DFT results

## CaCuRhO4 (calcium copper rhodium oxide) [C2/c]
r2SCAN+U results
volume: 12 Å^3/atom

## Fe-Co-Pt compound FeCo3Pt4 [Pmma]
r2SCAN results
DOS(EF) (with SOC): 0.47 per eV per atom
atomisation energy per atom including spin-orbit effects: 5.08 eV atom⁻¹

## Mn-Ni compound Mn3Ni2 [P4/mmm]
r2SCAN results
shear modulus of elasticity: 81.6 GPa
Young's modulus (Y): 202 GPa
Poisson's coefficient ν: 0.24
density: 7.28 g/cc
hydrostatic bulk modulus: 127 GPa
A^U: 0.82

## RbNbSe3 (rubidium niobium selenide) [Cmc21]
r2SCAN+rVV10 results
lightness in the CIE L*a*b* color space: 65
a*: 4
CIE b*: 4
CIELAB chroma C*: 6

## Sc-Ag-Au compound Sc2AgAu [P4/mmm]
r2SCAN results
unscreened Drude plasma energy: 5.40 eV
smallest principal Drude plasma energy ħω_p: 5.30 eV
ħω of the lowest plasmon: 11.52 eV
plasmonic quality factor −ε1/ε2 at 633 nm: 0.48
αs (opaque sample): 41 %
visible light transmission (VLT) through a 10 nm film: 58 %

## C7H12ClNO6 [P-1]
r2SCAN+rVV10 results
effective mass of electrons (12° from the normal to the a–c plane): 2.5 m_0
effective mass of electrons at an angle of 9° to the crystallographic a axis: 3.2 m_0

## AgIn4SbSe8 [R3m]
r2SCAN+rVV10 results
theoretical Eg: 0.0 eV

## NaHfO(PO4) [C2/c]
r2SCAN results
theoretical minimum direct band gap with spin-orbit coupling: 5.17 eV

## C13H12Cl3N3Zn [P-1]
r2SCAN+rVV10 results
avg. Bader charge (N): -1.29 e
avg. Bader charge (H): 0.25 e
avg. Bader charge (Zn): 1.17 e
avg. Bader charge (C): 0.14 e
avg. Bader charge (Cl): -0.69 e

## AgBiCuO4 (silver bismuth copper oxide) [Imma]
r2SCAN results
net magnetization: 0.12 T
spin polarization at the Fermi level: 66 %

## Sc3AlTe6 [Cmc21]
r2SCAN+rVV10 results
average Bader volume of Sc: 12.4 Å^3
average Bader volume of Al: 8.5 Å^3
average Bader volume of Te: 40.5 Å^3

## Pd-Au-In compound Pd4Au4In [I4/mmm]
r2SCAN results
Re(ε) at 633 nm: -6.9
imaginary part of the dielectric constant at a wavelength of 633 nm: 13